DFT results

nitrogen substituting for oxygen in amorphous indium gallium zinc oxide (In:Ga:Zn = 3:1:2) (at the oxygen site bound to zinc at 1.93 and 1.94 Å and to indium at 2.05 Å before defect formation) was studied in hybrid DFT (HSE06) (remark: a learned potential made the glass; not checked against measurements, and a related check on crystals missed; one site in one model), where its ε(-1/+1) − E_v equals 1.63 eV.

Within harmonic transition-state theory on rev-vdW-DF2, the CHC + O → C2 + OH reaction with all species adsorbed on Rh(211) (remark: this method missed its lab check on barriers) is found to have a log10 of the forward rate coefficient in s⁻¹ per surface site at 200 °C, for unit coverages of the reactants of -7.1, a log10 of the forward rate coefficient in s⁻¹ per surface site at 300 °C, for unit coverages of the reactants of -3.5, a log10 of the forward rate coefficient in s⁻¹ per surface site at 400 °C, for unit coverages of the reactants of -1.0 and a base-10 logarithm of the per-site reverse rate constant in s⁻¹ at 300 °C and unit coverages of -1.5.

A complex of Si-site Ge and a N vacancy defect (GeSi–VN) in β-silicon nitride (P6₃/m, No. 176) (charge 0, spin 1/2, on the N site with 3 Si at a mean 1.73 Å, about Cs symmetry, nucleus: N with 2 Si at 1.72 Å and 1 Ge at 1.95 Å, 3.02 Å from the atom with the most spin) was studied in r2SCAN on HSE06 geometries (remark: in a test radical the isotropic part was over 25% off the all-electron value), where its isotropic hyperfine parameter A_iso of ¹⁴N equals 19.0 MHz and its nitrogen-14 anisotropic hyperfine parameter (A∥ − a)/2 equals 2.00 MHz.

Within r2SCAN on r2SCAN+rVV10 geometries, a surface Mo atom (bonded to 10 Mo, and to 3 C of the adsorbate; level with the adsorbate-free surface's top heavy atom) beside intact adsorbed aniline on pristine Mo(110) (adsorbate coverage of 0.89 per nm²) is found to have a ground-state Bader charge of Mo of 0.27 e and a Bader charge of Mo with the core hole (hole charge included) of -0.19 e.

An O atom (bonded to 1 In, 2 Ga and 1 Zn; 2.88 Å from the defect) at interstitial H (charge -1; as H on metal; nearest metals Zn at 1.6 Å, In at 2.1 Å, Ga at 2.3 Å, Ga at 2.9 Å and Ga at 3.0 Å) in amorphous InGaZnO₄ cooled from the melt at 270 K/ps was studied in DFT (r2SCAN) (remark: such values missed their lab check; a learned potential made the glass; usually not the lowest form at this charge), where its ¹⁷O quadrupole coupling constant (C_Q) equals -3.14 MHz and its EFG tensor asymmetry equals 0.42.

boron-doped wurtzite AlN (8.33% of cation sites) ((0001) film, -3% biaxial strain, one Al₄₄B₄N₄₈ SQS, single-domain) was studied in DFT (PBEsol) (remark: not checked against measurements), where its stiffness coefficient C11 equals 455 GPa, its stiffness coefficient C12 equals 187 GPa, its stiffness coefficient C13 equals 116 GPa, its stiffness coefficient C33 equals 448 GPa and its stiffness coefficient C44 equals 104 GPa.

the gas-phase protolysis Ru(C2H5)Cp(CO)2 + H2O2 → Ru(OOH)Cp(CO)2 + C2H6 was studied in ωB97X-D3(BJ), where its new Ru–O bond length in the first product equals 2.02 Å, its Mayer's bond order for the new ruthenium-oxygen bond in the first-listed product equals 0.81, its Hirshfeld charge of Ru in the first product equals 0.37 e, its r(H–C) for the bond formed in the second product equals 1.10 Å and its second-product Mayer bond order for the newly created H–C bond equals 0.98.

MoOCl4 adsorbed on amorphous Al2O3 with 7.2 OH per nm² (1.11 nm² cell) was studied in rev-vdW-DF2//r2SCAN+rVV10 (remark: not checked against measurements; includes a surface proton's move; one patch of a glass that a learned potential made; the slab has a lower form), where its ΔE_ads for the molecularly adsorbed state (negative = stable) equals -1.32 eV.

Within hybrid DFT (HSE06), Ru on Mo's site in 2H-MoS2 (P63/mmc) is found to have a shortest Ru–S separation, defect charge -1 of 2.31 Å and a Ru dopant offset from the lattice site at q = -1 of 0.29 Å.

Within scalar-relativistic Hartree-Fock, an isolated pair of neutral Na and I atoms (lowest electronic state found, relative to the separate atoms) (remark: not checked against measurements) is found to have an interaction energy ΔE_int at 0.2 Å of 10348.8 eV, an interaction energy ΔE_int at 0.25 Å of 6385.0 eV, an interaction energy ΔE_int at 0.3 Å of 4247.3 eV, an interaction energy ΔE_int at 0.35 Å of 2968.9 eV, an interaction energy ΔE_int at 0.4 Å of 2111.7 eV and an interaction energy ΔE_int at 0.45 Å of 1526.9 eV.

Within DFT (r2SCAN), Co segregated to the coincidence interface between Ru(0001) and N-terminated TaN(0001) in the WC structure (area per solute 1.01 nm², supercell with 16:13 surface cells, rotation angle 13.9°, in-plane strains in TaN of 2.2% and 2.2%) (remark: not checked against measurements; an idealized interface, with no sites tried inside the TaN) is found to have a solute binding energy at the most stable site relative to a substitutional site in bulk Ru, negative if bound of -0.65 eV.

SiH3(NMe2) adsorbed on Ge(100)-(2×1), with one OH and one H on each dimer, and every OH on the same side of the row (coverage 0.78 per nm², reacted: SiC2H10NO (with OH from the surface, on Ge)) was studied in rev-vdW-DF2//r2SCAN+rVV10 (remark: not checked against measurements; other products may be lower), where its reactive adsorption energy E_ads vs. gas-phase adsorbate (more negative = stronger binding) equals -0.78 eV.

the aqueous cleavage of the Si-H bond of Si-H at a corner of a ten-atom cage cut from silicon and capped with H, as on a (111) face (a cluster model of silicon) by water (3 further explicit waters, in pure water, associative path) was studied in ωB97M-V/SMD//B3LYP-D4 (remark: this method missed its lab check), where its complexation free energy at 25 °C (reactant complex minus separated reactants) equals 18.3 kJ mol⁻¹, its ΔG(separated reactants → intermediate adduct) at 25 °C equals 118.6 kJ mol⁻¹, its ΔG‡ of TS2 measured from the separated reactants at 25 °C (Si–H scission and 2 H transfers) equals 148.5 kJ mol⁻¹ and its ΔG of the product complex vs. separated reactants (25 °C) equals -22.2 kJ mol⁻¹.

Within PBEsol at r2SCAN's lattice, As on Si's site next to interstitial N in diamond cubic Si (Fd-3m) (charge 0, Cs symmetry, local vibrational mode: the 3rd highest of 3) is found to have a harmonic frequency calculated in the 64-atom host supercell with one k-point of 554 cm⁻¹.

Within HSE06 on r2SCAN+rVV10 geometries, Ti:HfO₂ in the antipolar Pbca phase, 6.25 cation% Ti (in-plane lattice fixed to the polar phase's (001) plane at -3% biaxial strain, most stable orientation of this phase, one Hf₃₀Ti₂O₆₄ special quasirandom structure) (remark: not checked against measurements) is found to have an offset of the highest occupied level from that of the polar Pca2_1 film, aligned at the anions of -0.24 eV and a CBM relative to the polar Pca21 film's CBM, anion-aligned of -0.20 eV.

Within ωB97M-V//ωB97X-D3(BJ), the gas-phase dissociation BH2(iPr)⁺ → BH(iPr) + H⁺ (remark: not checked against measurements) is found to have an energy change on dissociation at 0 K of 8.43 eV.

the reaction Mo(CH3C(CH2)(CH3)N)((CH3)3CN)(N(CH3)2)2* → Mo((CH3)3CN)(N(CH3)2)2* + CH3C(CH2)(CH3)N* on Si-terminated Mo3Si(110) was studied in r2SCAN+rVV10//rev-vdW-DF2 (remark: the same calculation in rev-vdW-DF2 missed its lab check), where its activation energy from the adsorbed reactant equals 1.44 eV.

Within ωB97M-V/SMD//B3LYP-D4, OH⁻-mediated Mo–O bond scission in the MoO₃ model cluster MoO₂(OH)-OMoO₂OH in water (3 additional explicit water molecules, 1 M etchant, hydrolysis) (remark: this method missed its lab check; includes the metal's uptake of water; the metal may hold too few waters; forms with a further bridge, which can be much lower, were left out) is found to have a complexation free energy at 25 °C (reactant complex minus separated reactants) of -87.9 kJ mol⁻¹, a free energy barrier to Mo–O bond breaking measured from the isolated reactants at 25 °C of -63.3 kJ mol⁻¹ and a ΔG of the product complex vs. separated reactants (25 °C) of -69.2 kJ mol⁻¹.

Within DFT (r2SCAN), a Zn atom (bonded to 5 O; 2.16 Å from the defect) at an O vacancy (charge +2; the missing O was bonded to 2 In and 1 Zn; nearest metals In at 2.1 Å, Zn at 2.2 Å, In at 2.6 Å, In at 3.3 Å and In at 3.4 Å) in a-In–Ga–Zn–O with cation ratio In:Ga:Zn = 10:1:1 (remark: such values missed their lab check; a learned potential made the glass) is found to have a ⁶⁷Zn quadrupole coupling C_Q (eQV_zz/h) of 19.9 MHz and an EFG tensor asymmetry of 0.85.

Within r2SCAN+rVV10, one CO molecule in hydrogenated amorphous silicon carbide (a-SiC:H, 42 at.% H, Si₄₀C₄₄H₆₀ cell) (at the critical doorway of a single cell, a ring made of 12 Si and 12 C, centred 1.31 Å from the nearest atom in the unperturbed glass structure, closest approach (C–H) of 2.06 Å) (remark: the glass is a bond-switching model; for the intact gas, which may also react with the glass) is found to have a jump length across the barrier of 4.5 Å, a maximum host-atom displacement between the endpoints of the migration step of 0.4 Å, an E_TS − E(shallower site) for that single hop at coarser settings of 1.09 eV and a single-jump E_a from the more stable side (coarser settings) of 1.62 eV.

Zr-site Ru (RuZr) in monoclinic zirconium dioxide was studied in DD-RSH-CAM, where its shortest Ru–O separation, defect charge +4 equals 1.88 Å, its Ru dopant offset from the lattice site at q = +4 equals 0.22 Å, its shortest Ru–O separation, defect charge +3 equals 1.89 Å, its Ru dopant offset from the lattice site at q = +3 equals 0.16 Å, its shortest Ru–O separation, defect charge +1 equals 1.86 Å and its Ru dopant offset from the lattice site at q = +1 equals 0.27 Å.

electron-impact ion-pair formation from gas-phase RuH(CO)₃ giving Ru(CO)₃⁺ and H⁻ was studied in CCSD(T)//ωB97X-D3(BJ) (remark: not checked against measurements), where its thermodynamic threshold energy at 0 K equals 9.35 eV.

dissociative electron capture by gaseous NiOF to give NiF⁻ and atomic oxygen was studied in B2GP-PLYP-D3(BJ)//ωB97X-D3(BJ) (remark: not checked against measurements; a ground state's spin is unsure), where its thermodynamic threshold energy at 0 K equals 2.97 eV.

An ordered monolayer of the aminosilane C22H49NSi (O-H* + R-SiMe2(NMe2) → O-SiMe2R* + HNMe2, R = octadecyl) on 4H-SiC(0001), with one OH on each top Si atom (surface density 2.04 molecules per nm², 1 in each cell) was studied in r2SCAN+rVV10 on rev-vdW-DF2 geometries (remark: this kind of calculation missed its lab check; on the hexagonally stacked one of this polytype's two terraces; such changes were mostly too negative), where its work function shift relative to the uncoated surface, from the vacuum potential step in the absence of band bending equals 0.01 eV.